- RbCuO2 (space group Cmcm): phonons at Γ and the response to a field (r2SCAN+U) relative permittivity ε_r (static, AMSET input) 6.2, effective phonon energy for polar optical scattering 25 meV